Relaxed structures from a DFT study of a Si vacancy near the interface of SiO2 on Si(111)

They can include metastable forms and reference structures, such as a clean host or a free molecule. Learned potentials proposed many of the starting structures, and made any amorphous part.

A periodic cell (H6O85Si181, charge +2), relaxed in HSE06:
272
Lattice="11.5491 0 0 0 13.3358 0 -0.2515 0.7446 30.4363" pbc="T T T"
H 4.607 3.104 0.37
Si 9.277 3.609 0.461
Si 11.272 0.18 0.614
Si 1.749 10.036 0.553
Si 7.49 0.188 0.661
Si -0.005 6.749 0.727
Si 3.728 6.82 0.726
Si 9.531 10.181 0.665
Si 5.51 10.36 0.666
Si 7.555 6.818 0.837
Si 3.494 0.25 0.92
Si 1.695 3.312 0.902
Si 11.141 2.446 1.293
Si 7.512 9.157 1.336
Si 1.638 12.251 1.25
Si 7.528 2.419 1.479
Si 9.547 5.745 1.459
Si 11.433 9.001 1.483
Si 3.698 9.083 1.455
Si 9.417 12.397 1.477
Si 5.416 3.45 1.559
Si 1.905 5.618 1.585
Si 5.56 12.557 1.58
Si 5.634 5.784 1.652
Si 2.346 1.647 2.931
Si 0.083 2.536 3.594
Si 4.302 2.77 3.584
Si 1.94 12.575 3.564
Si 7.688 9.21 3.729
Si 7.863 2.508 3.824
Si 9.672 5.827 3.812
Si 0.011 9.213 3.817
Si 3.814 9.224 3.809
Si 9.6 12.52 3.816
Si 1.965 5.84 3.904
Si 5.783 12.552 3.896
Si 5.774 5.966 3.958
Si 5.915 1.437 4.649
Si 9.799 1.393 4.601
Si 0.046 4.7 4.599
Si 7.726 4.759 4.601
Si 1.919 8.09 4.615
Si 9.616 8.093 4.568
Si 5.777 8.189 4.642
Si 7.701 11.397 4.612
Si 0.032 11.496 4.553
Si 3.807 11.477 4.572
Si 3.906 4.789 4.707
Si 9.602 8.074 6.937
Si 0.001 11.397 6.921
Si 3.798 11.397 6.944
Si 5.814 1.436 6.987
Si 9.641 1.421 6.957
Si -0.027 4.72 6.952
Si 3.885 4.736 7.029
Si 7.712 4.758 6.954
Si 1.914 8.063 6.958
Si 5.765 8.111 6.986
Si 7.689 11.391 6.96
Si 1.926 1.405 7.468
Si 7.717 0.276 7.739
Si -0.019 6.959 7.726
Si 9.62 10.294 7.74
Si -0.059 0.247 7.796
Si 3.913 0.265 7.772
Si 5.812 3.639 7.781
Si 9.61 3.63 7.761
Si 1.917 3.692 7.779
Si 3.842 6.974 7.757
Si 7.682 6.978 7.761
Si 1.889 10.278 7.752
Si 5.747 10.323 7.764
Si 7.694 0.28 10.096
Si 5.8 3.631 10.116
Si 9.604 3.637 10.105
Si -0.014 6.957 10.09
Si 3.84 6.958 10.104
Si 7.677 6.968 10.124
Si 1.88 10.266 10.102
Si 5.748 10.303 10.118
Si 9.615 10.29 10.108
Si -0.029 0.274 10.182
Si 3.833 0.295 10.176
Si 1.908 3.613 10.162
Si -0.043 2.515 10.892
Si 3.868 2.545 10.888
Si 7.705 2.49 10.891
Si 5.748 5.842 10.908
Si 1.913 5.86 10.899
Si 9.612 5.863 10.882
Si -0.04 9.161 10.934
Si 3.816 9.181 10.871
Si 7.684 9.198 10.899
Si 1.898 12.474 10.893
Si 5.778 12.509 10.927
Si 9.57 12.494 10.949
Si -0.04 2.507 13.235
Si 7.71 2.483 13.236
Si 3.864 2.564 13.237
Si 9.623 5.861 13.229
Si 3.804 9.173 13.21
Si 1.876 12.463 13.238
Si 1.918 5.834 13.263
Si 5.731 5.821 13.263
Si -0.062 9.149 13.313
Si 7.683 9.192 13.263
Si 5.746 12.515 13.295
Si 9.549 12.508 13.327
Si 1.931 1.393 13.828
Si 7.704 4.719 13.925
Si 5.739 8.068 13.935
Si 5.763 1.425 14.021
Si -0.017 4.727 14.013
Si 1.903 8.056 14.04
Si 3.811 11.374 14.023
Si 9.613 1.403 14.116
Si 9.547 8.038 14.135
Si -0.08 11.386 14.061
Si 3.81 4.752 14.171
Si 7.627 11.375 14.172
Si 1.963 1.364 16.11
Si 7.718 4.675 16.237
Si 5.719 8.057 16.249
Si 5.747 1.427 16.363
Si 0.005 4.731 16.358
Si 1.9 8.049 16.392
Si 3.762 11.357 16.37
Si 11.396 11.378 16.42
Si 9.634 1.419 16.507
Si 9.496 7.966 16.535
Si 3.798 4.75 16.61
Si 7.564 11.351 16.589
Si 0.103 13.639 17.048
Si 3.827 13.6 17.015
Si 1.839 3.47 17.134
Si 5.823 3.658 17.142
Si 1.784 10.286 17.091
Si 9.639 3.693 17.217
Si 7.463 6.8 17.155
Si -0.018 6.94 17.163
Si 7.635 13.655 17.175
Si 3.874 7.064 17.282
Si 5.579 10.164 17.265
Si 9.499 10.192 17.303
H 3.773 13.642 18.494
O 0.598 0.474 18.616
O 1.546 3.017 18.705
O 6.154 3.888 18.745
O 6.911 6.473 18.695
O 1.661 10.309 18.718
O 7.443 0.522 18.795
O 9.741 3.924 18.849
O 4.156 7.447 18.88
O 5.273 9.846 18.871
O 9.522 10.025 18.947
Si 1.237 1.652 19.528
Si 0.195 6.816 19.495
Si 6.567 5.179 19.645
Si 4.563 8.723 19.835
H 1.237 5.831 19.859
O 10.282 6.27 20.029
O 0.632 8.279 20.091
Si 1.639 9.557 20.142
O 2.591 1.139 20.239
Si 9.535 4.828 20.191
O 7.958 11.713 20.179
Si 8.043 13.321 20.182
O 9.572 13.793 20.315
O 7.944 4.924 20.442
Si 8.895 10.414 20.387
O 3.169 9.193 20.498
O 0.165 1.903 20.7
O 5.313 5.355 20.668
O 7.994 9.247 21.034
O 5.554 8.462 21.107
O 1.137 10.623 21.231
O 7.249 0.599 21.416
Si 10.678 0.881 21.404
O 10.069 10.713 21.428
O 10.142 4.139 21.496
O 4.794 1.442 21.551
Si 3.196 1.5 21.683
O -0.117 12.886 21.901
Si 6.725 9.131 22.029
Si -0.1 11.277 22.012
O 2.7 2.978 22.137
Si 5.174 5.487 22.278
Si 6.042 0.902 22.407
O 10.053 1.752 22.622
O 1.384 6.803 22.579
O 6.295 10.575 22.607
O 6.627 6.052 22.674
Si 10.425 3.323 22.843
O 3.932 6.426 22.761
O 2.687 13.789 22.815
H 0.58 7.176 22.94
O 5.091 4.086 23.083
O 5.605 12.94 23.225
O 0.402 3.464 23.262
O 7.131 8.366 23.417
O 6.525 1.972 23.502
Si 1.967 3.398 23.525
Si 2.541 6.338 23.611
O 0.007 10.838 23.551
Si 6.031 11.541 23.862
Si 7.032 6.863 23.99
O 9.614 3.945 24.076
O 2.435 4.809 24.095
Si 5.924 3.279 24.2
Si 2.27 0.7 24.362
O 2.313 2.285 24.647
O 8.426 6.29 24.608
O 0.755 13.56 24.582
O 4.799 11.06 24.782
O 7.162 4.058 24.855
O 7.31 11.716 24.861
H 9.84 13.145 24.895
Si 8.612 4.723 25.031
O 2.346 7.166 25.005
Si 0.697 10.591 24.974
O 2.28 10.865 24.975
O 5.813 6.609 25.051
O 0.543 9.037 25.34
O 3.288 13.248 25.338
O 4.932 2.935 25.436
Si 3.531 11.666 25.568
Si 11.126 13.095 25.584
O -0.012 11.583 26.041
Si 1.441 7.934 26.095
Si 7.494 11.898 26.457
O 9.096 4.609 26.572
Si 5.739 6.292 26.636
O 11.074 0.739 26.86
O 8.91 11.253 26.918
O 7.407 13.451 26.892
Si 5.059 3.298 27.001
O 0.323 7.104 26.957
O 5.767 4.749 27.115
O 4.376 6.867 27.239
O 7.051 7.049 27.153
O 2.422 8.568 27.226
O 6.343 11.111 27.249
O 3.755 11.461 27.166
O 5.906 2.15 27.745
O 8.494 2.316 27.699
O 3.644 3.341 27.783
O 10.63 9.336 27.846
Si 7.266 1.322 27.944
O 10.889 3.18 27.936
Si 9.345 3.668 27.852
Si 4.977 10.84 28.021
Si -0.058 1.681 28.07
O 9.466 7.013 28.142
Si 10.906 7.743 28.09
Si 3.708 8.063 28.058
Si 9.309 10.242 28.108
O 1.544 1.828 28.158
O 4.77 9.258 28.221
Si 7.971 7.6 28.315
O 8.081 9.207 28.329
Si 2.691 2.682 28.879
O 8.956 4.397 29.255
O 10.944 0.969 29.418
O 7.284 0.781 29.469
O 0.029 7.531 29.548
O 3.333 7.531 29.534
H 1.526 10.669 29.506
O 9.479 11.089 29.477
O 5.074 11.471 29.509
O 7.244 7.176 29.682
O 2.055 3.834 29.847
O 3.487 1.689 29.906

A periodic cell (H6O85Si181, charge +1, net moment 1 μB), relaxed in HSE06:
272
Lattice="11.5491 0 0 0 13.3358 0 -0.2515 0.7446 30.4363" pbc="T T T"
Si 9.386 3.603 0.53
Si 7.532 0.182 0.661
Si 11.36 0.233 0.688
Si 3.705 6.889 0.735
Si 11.532 6.861 0.723
Si 1.796 10.217 0.69
Si 9.532 10.22 0.673
Si 5.558 10.317 0.679
Si 3.711 0.364 0.894
Si 1.882 3.433 0.868
Si 7.544 6.793 0.852
Si 5.433 3.477 1.11
Si 7.531 9.122 1.343
Si 7.519 2.43 1.436
Si 11.336 2.484 1.395
Si 1.778 12.466 1.405
Si 1.85 5.706 1.528
Si 9.56 5.772 1.469
Si 3.709 9.125 1.498
Si 11.443 9.097 1.479
Si 9.465 12.438 1.474
Si 5.619 12.491 1.542
Si 5.584 5.761 1.622
Si 3.547 2.352 2.123
Si 11.132 2.623 3.7
Si 7.59 9.112 3.743
Si 1.79 12.375 3.744
Si 7.543 2.472 3.803
Si 9.56 5.742 3.815
Si 11.457 9.102 3.821
Si 3.748 9.152 3.845
Si 9.503 12.45 3.818
Si 1.886 5.772 3.876
Si 5.636 5.795 3.942
Si 5.672 12.479 3.884
Si 3.49 2.311 4.495
Si 9.461 1.329 4.642
Si 7.615 4.688 4.62
Si 1.844 8.018 4.627
Si 5.681 8.048 4.648
Si 9.528 8.004 4.59
Si 7.601 11.323 4.617
Si 11.435 11.342 4.6
Si 3.739 11.392 4.641
Si 5.663 1.337 4.735
Si -0.029 4.694 4.685
Si 3.748 4.655 4.793
Si 2.145 1.524 6.691
Si -0.026 11.412 6.939
Si 9.641 1.399 6.973
Si -0.021 4.713 7.022
Si 7.675 4.734 6.972
Si 1.885 8.057 6.974
Si 5.748 8.093 6.994
Si 9.583 8.058 6.958
Si 3.799 11.406 6.994
Si 7.671 11.373 6.971
Si 5.843 1.372 7.054
Si 3.838 4.793 7.098
Si 0.122 0.353 7.562
Si 1.87 10.28 7.749
Si 7.752 0.245 7.787
Si 3.874 0.303 7.761
Si 1.932 3.625 7.767
Si 5.77 3.619 7.78
Si 9.588 3.618 7.759
Si -0.036 6.954 7.76
Si 3.826 7.01 7.803
Si 7.661 6.96 7.772
Si 5.737 10.306 7.777
Si 9.605 10.29 7.754
Si 0.03 0.307 9.995
Si 3.828 0.296 10.132
Si 7.703 0.259 10.125
Si 1.906 3.601 10.118
Si 5.785 3.62 10.116
Si 9.599 3.622 10.103
Si -0.021 6.953 10.116
Si 3.825 6.966 10.138
Si 7.667 6.959 10.135
Si 1.87 10.268 10.1
Si 5.744 10.294 10.129
Si 9.607 10.288 10.115
Si -0.033 2.498 10.858
Si 3.853 2.535 10.887
Si 7.698 2.483 10.887
Si 1.906 5.831 10.895
Si 5.737 5.833 10.913
Si 9.603 5.849 10.883
Si -0.045 9.161 10.939
Si 3.804 9.188 10.884
Si 7.679 9.192 10.906
Si 1.893 12.49 10.857
Si 5.761 12.511 10.914
Si 9.639 12.52 10.884
Si -0.039 2.496 13.205
Si 7.706 2.479 13.231
Si 3.86 2.56 13.231
Si 9.619 5.851 13.229
Si 3.797 9.178 13.218
Si 1.87 12.468 13.208
Si 1.914 5.827 13.258
Si 5.727 5.817 13.268
Si -0.063 9.149 13.314
Si 7.681 9.188 13.264
Si 5.746 12.511 13.28
Si 9.577 12.515 13.278
Si 1.927 1.39 13.828
Si 7.701 4.713 13.928
Si 5.734 8.067 13.933
Si 5.758 1.42 14.015
Si -0.018 4.713 14.005
Si 1.9 8.048 14.037
Si 3.806 11.383 14.013
Si 9.617 1.401 14.098
Si 9.547 8.032 14.129
Si -0.074 11.389 14.053
Si 7.644 11.386 14.139
Si 3.804 4.746 14.172
Si 1.959 1.361 16.11
Si 7.719 4.673 16.24
Si 5.718 8.056 16.246
Si 5.746 1.427 16.357
Si 0.005 4.724 16.353
Si 1.901 8.049 16.389
Si 3.76 11.362 16.36
Si 11.397 11.378 16.411
Si 9.634 1.419 16.491
Si 9.498 7.962 16.526
Si 3.796 4.747 16.613
Si 7.573 11.352 16.565
Si 0.098 13.637 17.045
Si 3.826 13.601 17.017
Si 1.838 3.464 17.138
Si 5.823 3.657 17.144
Si 7.466 6.802 17.149
Si 1.786 10.287 17.082
Si 9.641 3.69 17.221
Si -0.017 6.937 17.157
Si 7.638 13.654 17.159
Si 3.874 7.065 17.283
Si 5.581 10.168 17.251
Si 9.501 10.187 17.292
H 3.772 13.642 18.496
O 0.573 0.472 18.621
O 1.544 3.009 18.712
O 6.156 3.891 18.749
O 6.917 6.479 18.693
O 1.665 10.314 18.711
O 7.453 0.52 18.782
O 9.749 3.92 18.857
O 4.157 7.456 18.881
O 5.279 9.854 18.862
O 9.524 10.005 18.938
Si 1.218 1.647 19.532
Si 0.202 6.822 19.489
Si 6.573 5.186 19.64
Si 4.567 8.734 19.829
H 1.247 5.841 19.855
O 10.293 6.27 20.032
O 0.638 8.285 20.089
Si 1.642 9.567 20.134
O 7.961 11.7 20.15
Si 9.542 4.83 20.194
Si 8.037 13.307 20.168
O 2.562 1.115 20.25
O 9.558 13.793 20.335
O 7.95 4.931 20.44
Si 8.9 10.406 20.375
O 3.174 9.208 20.495
O 0.147 1.909 20.703
O 5.323 5.37 20.667
O 8.004 9.247 21.044
O 5.557 8.476 21.105
O 1.138 10.64 21.218
O 7.218 0.557 21.397
Si 10.664 0.891 21.419
O 10.074 10.724 21.412
O 10.136 4.152 21.513
O 4.77 1.415 21.551
Si 3.174 1.479 21.691
O -0.126 12.898 21.918
Si 6.728 9.137 22.034
Si -0.1 11.287 22.005
O 2.699 2.964 22.137
Si 5.185 5.493 22.276
Si 6.029 0.886 22.397
O 10.042 1.768 22.635
O 1.392 6.799 22.575
O 6.3 10.584 22.609
O 6.635 6.058 22.683
O 3.94 6.428 22.762
O 2.657 13.778 22.831
Si 10.426 3.337 22.86
H 0.596 7.186 22.936
O 5.104 4.085 23.068
O 5.589 12.943 23.243
O 0.409 3.459 23.262
O 7.126 8.37 23.424
O 6.546 1.974 23.457
Si 1.974 3.391 23.527
O 0.009 10.834 23.538
Si 2.548 6.333 23.609
Si 6.027 11.543 23.869
Si 7.027 6.868 24.005
O 9.646 3.974 24.106
O 2.448 4.803 24.085
Si 5.945 3.271 24.175
Si 2.262 0.698 24.386
O 8.415 6.298 24.639
O 0.747 13.575 24.639
O 2.321 2.285 24.653
O 7.183 4.048 24.831
O 4.798 11.049 24.786
O 7.309 11.726 24.86
H 9.841 13.143 24.922
O 2.341 7.15 25.005
Si 0.696 10.579 24.962
O 2.278 10.863 24.965
Si 8.617 4.729 25.058
O 5.797 6.617 25.053
O 0.545 9.021 25.311
O 3.292 13.24 25.343
O 4.959 2.907 25.404
Si 3.529 11.657 25.574
Si 11.118 13.076 25.628
O -0.019 11.552 26.037
Si 1.432 7.925 26.089
Si 7.497 11.924 26.455
O 9.076 4.604 26.607
Si 5.717 6.284 26.637
O 8.901 11.257 26.915
O 7.442 13.481 26.873
O 11.043 13.993 26.944
Si 5.066 3.285 26.969
O 0.303 7.11 26.951
O 5.783 4.734 27.078
O 7.011 7.063 27.165
O 2.417 8.563 27.21
O 3.746 11.445 27.169
O 4.34 6.816 27.253
O 6.337 11.163 27.252
O 5.915 2.147 27.727
O 3.638 3.344 27.706
O 8.499 2.33 27.768
O 10.601 9.344 27.822
O 10.917 3.155 27.869
Si 9.382 3.661 27.88
Si 7.271 1.325 27.956
Si 3.707 8.058 28.038
Si 4.98 10.819 28.009
Si -0.026 1.666 28.083
O 1.573 1.806 28.078
O 9.438 7.021 28.114
Si 10.878 7.755 28.076
O 4.809 9.224 28.113
Si 9.285 10.248 28.112
Si 7.945 7.605 28.321
O 8.055 9.214 28.336
Si 2.706 2.672 28.824
O 9.093 4.372 29.318
O 7.267 0.748 29.465
O 11.023 1.044 29.491
O -0.014 7.563 29.537
O 3.332 7.606 29.536
O 9.455 11.096 29.476
O 5.062 11.382 29.517
H 1.559 10.923 29.635
O 2.017 3.838 29.734
O 7.241 7.16 29.691
O 3.536 1.644 29.772
H 4.844 4.135 30.099

A periodic cell (H6O85Si181), relaxed in HSE06:
272
Lattice="11.5491 0 0 0 13.3358 0 -0.2515 0.7446 30.4363" pbc="T T T"
Si 11.331 0.227 0.63
Si 9.41 3.576 0.571
Si 7.512 0.179 0.677
Si 11.522 6.846 0.744
Si 1.764 10.243 0.733
Si 9.507 10.216 0.687
Si 5.535 10.314 0.705
Si 3.688 6.896 0.761
Si 3.678 0.361 0.916
Si 1.857 3.405 0.878
Si 7.546 6.783 0.877
Si 5.422 3.476 1.134
Si 7.512 2.432 1.446
Si 11.333 2.429 1.425
Si 7.511 9.113 1.361
Si 1.72 12.496 1.428
Si 1.843 5.685 1.54
Si 9.557 5.749 1.498
Si 3.675 9.138 1.522
Si 11.419 9.089 1.488
Si 9.446 12.435 1.481
Si 5.574 5.766 1.632
Si 5.592 12.494 1.558
Si 3.535 2.351 2.151
Si 0.004 2.121 3.761
Si 7.59 2.483 3.813
Si 9.646 5.668 3.845
Si 7.581 9.089 3.759
Si 11.443 9.123 3.828
Si 9.42 12.439 3.833
Si 1.546 12.791 3.764
Si 1.87 5.728 3.893
Si 3.67 9.256 3.867
Si 5.608 12.495 3.902
Si 5.642 5.838 3.952
Si 3.546 2.334 4.53
Si 9.507 1.329 4.596
Si 0.03 4.445 4.622
Si 7.634 4.711 4.611
Si 1.817 8.005 4.62
Si 9.542 7.961 4.585
Si 5.628 8.105 4.645
Si 7.532 11.303 4.614
Si 11.392 11.381 4.572
Si 3.557 11.575 4.613
Si 5.705 1.362 4.739
Si 3.776 4.677 4.795
Si 2.198 1.555 6.695
Si 9.656 1.393 6.937
Si 9.591 8.057 6.95
Si -0.037 11.433 6.915
Si 0.006 4.679 6.965
Si 7.69 4.739 6.965
Si 1.88 8.064 6.966
Si 5.742 8.112 6.99
Si 3.77 11.447 6.967
Si 7.659 11.377 6.965
Si 5.864 1.375 7.059
Si 3.851 4.805 7.101
Si 0.148 0.374 7.543
Si 9.608 3.612 7.737
Si -0.032 6.928 7.725
Si 1.857 10.295 7.732
Si 9.603 10.296 7.737
Si 7.775 0.25 7.78
Si 3.89 0.322 7.783
Si 1.948 3.637 7.783
Si 5.785 3.627 7.776
Si 3.825 7.023 7.799
Si 7.661 6.969 7.759
Si 5.712 10.329 7.755
Si 0.041 0.316 9.978
Si 3.84 0.305 10.144
Si 7.713 0.262 10.117
Si 1.917 3.61 10.126
Si 5.793 3.626 10.113
Si 9.607 3.624 10.084
Si -0.019 6.945 10.089
Si 3.825 6.975 10.134
Si 7.667 6.967 10.122
Si 1.865 10.276 10.084
Si 5.732 10.307 10.112
Si 9.606 10.294 10.099
Si -0.027 2.505 10.852
Si 3.862 2.544 10.893
Si 7.707 2.487 10.879
Si 1.908 5.839 10.894
Si 5.74 5.84 10.906
Si 9.604 5.851 10.868
Si -0.047 9.158 10.917
Si 3.799 9.197 10.877
Si 7.673 9.203 10.888
Si 1.898 12.496 10.852
Si 5.77 12.517 10.915
Si 9.651 12.526 10.874
Si -0.035 2.501 13.199
Si 7.712 2.483 13.224
Si 3.866 2.566 13.234
Si 9.621 5.855 13.216
Si 3.796 9.185 13.211
Si 7.68 9.195 13.249
Si 1.873 12.473 13.203
Si 1.915 5.835 13.255
Si 5.729 5.822 13.262
Si -0.062 9.151 13.297
Si 5.752 12.514 13.278
Si 9.584 12.519 13.269
Si 1.93 1.395 13.826
Si 7.704 4.718 13.924
Si 5.734 8.074 13.926
Si 5.765 1.425 14.015
Si -0.018 4.718 14
Si 1.899 8.055 14.034
Si -0.071 11.39 14.047
Si 3.809 11.388 14.01
Si 9.622 1.405 14.094
Si 9.546 8.037 14.115
Si 7.651 11.39 14.133
Si 3.807 4.753 14.17
Si 1.962 1.365 16.108
Si 7.721 4.677 16.238
Si 5.718 8.06 16.24
Si 0.006 4.727 16.35
Si 5.752 1.431 16.357
Si 1.902 8.054 16.386
Si 3.763 11.366 16.358
Si 11.399 11.38 16.408
Si 9.638 1.422 16.488
Si 9.498 7.967 16.515
Si 3.797 4.752 16.61
Si 7.577 11.355 16.558
Si 0.101 13.64 17.044
Si 3.83 13.605 17.016
Si 1.838 3.468 17.137
Si 5.824 3.662 17.144
Si 7.466 6.807 17.145
Si 1.788 10.291 17.08
Si 9.642 3.693 17.221
Si -0.018 6.941 17.153
Si 5.585 10.171 17.249
Si 7.643 13.655 17.158
Si 3.876 7.069 17.281
Si 9.502 10.19 17.291
H 3.778 13.645 18.494
O 0.575 0.474 18.623
O 1.543 3.012 18.713
O 6.917 6.487 18.693
O 1.667 10.316 18.712
O 7.46 0.514 18.784
O 6.154 3.9 18.752
O 9.748 3.921 18.86
O 4.162 7.459 18.882
O 5.288 9.857 18.864
O 9.518 10.003 18.939
Si 1.222 1.649 19.53
Si 0.205 6.822 19.484
Si 6.573 5.195 19.64
H 1.252 5.842 19.847
Si 4.575 8.737 19.828
O 10.301 6.267 20.039
O 0.646 8.283 20.091
Si 1.648 9.567 20.133
O 2.57 1.122 20.247
Si 9.541 4.83 20.197
O 7.969 11.701 20.166
Si 8.043 13.309 20.172
O 9.562 13.8 20.341
O 7.95 4.941 20.44
Si 8.903 10.402 20.379
O 3.18 9.21 20.494
O 0.156 1.907 20.709
O 5.327 5.379 20.673
O 5.56 8.481 21.11
O 8.006 9.246 21.056
O 1.148 10.64 21.218
O 7.222 0.563 21.398
Si 10.671 0.891 21.424
O 10.084 10.711 21.411
O 10.122 4.146 21.519
O 4.777 1.423 21.551
Si 3.179 1.482 21.689
O -0.125 12.891 21.915
Si 6.73 9.136 22.045
Si -0.093 11.28 22.006
O 2.695 2.962 22.141
Si 5.186 5.492 22.283
Si 6.033 0.889 22.399
O 10.054 1.766 22.645
O 1.393 6.789 22.588
O 6.306 10.584 22.621
O 6.633 6.057 22.698
O 3.94 6.424 22.771
O 2.67 13.775 22.825
Si 10.42 3.34 22.869
H 0.595 7.172 22.95
O 5.106 4.08 23.067
O 5.593 12.943 23.239
O 0.405 3.481 23.26
O 7.123 8.366 23.435
O 6.55 1.975 23.46
Si 1.968 3.389 23.53
O 0.018 10.822 23.537
Si 2.55 6.326 23.623
Si 6.031 11.547 23.879
Si 7.02 6.865 24.023
O 9.636 3.97 24.117
O 2.456 4.794 24.095
Si 5.941 3.267 24.181
Si 2.259 0.686 24.376
O 2.299 2.272 24.65
O 0.746 13.544 24.601
O 8.41 6.293 24.652
O 7.175 4.046 24.842
O 4.799 11.054 24.79
O 7.308 11.736 24.871
H 9.84 13.111 24.884
O 2.343 7.143 25.017
Si 0.701 10.571 24.965
O 2.283 10.856 24.971
Si 8.611 4.724 25.078
O 5.79 6.617 25.07
O 0.55 9.014 25.313
O 3.286 13.236 25.341
O 4.943 2.895 25.396
Si 3.53 11.655 25.584
Si 11.114 13.066 25.598
O -0.019 11.549 26.032
Si 1.435 7.922 26.104
Si 7.503 11.934 26.469
O 9.068 4.602 26.624
Si 5.703 6.269 26.655
O 11.039 0.685 26.88
O 8.902 11.251 26.917
O 7.467 13.492 26.879
Si 5.04 3.261 26.968
O 0.307 7.11 26.964
O 5.748 4.714 27.075
O 7.01 7.018 27.187
O 2.422 8.568 27.215
O 3.747 11.449 27.176
O 4.333 6.812 27.275
O 6.334 11.19 27.266
O 5.897 2.125 27.711
O 3.609 3.307 27.696
O 8.476 2.348 27.798
O 10.597 9.34 27.829
O 10.91 3.149 27.858
Si 9.38 3.666 27.909
Si 7.263 1.325 27.973
Si 4.981 10.824 28.023
Si -0.05 1.653 28.066
O 1.549 1.782 28.103
O 9.442 7.014 28.113
Si 10.878 7.751 28.093
Si 3.71 8.066 28.054
O 4.821 9.225 28.088
Si 9.274 10.236 28.116
Si 7.947 7.588 28.331
O 8.043 9.197 28.302
Si 2.687 2.655 28.84
O 9.123 4.374 29.348
O 10.948 0.987 29.429
O 7.237 0.743 29.474
O 9.423 11.076 29.483
O 5.049 11.367 29.533
O -0.018 7.56 29.552
O 3.334 7.643 29.554
O 2.017 3.836 29.738
O 7.259 7.16 29.709
H 1.529 10.986 29.677
O 3.523 1.635 29.787
H 4.822 4.142 30.123
